{"formula": "interstitial Fe impurity in carbon-doped silicon oxide (SiCOH) with 2 CH3 per 3 Si", "case": "defect charge +1, energetically preferred site of each cell, arithmetic mean over cells", "xc": "r2SCAN", "remark": "the glass is a bond-switching model", "Bader partial charge of iron [e]": 0.84, "total magnetisation [μB]": 3}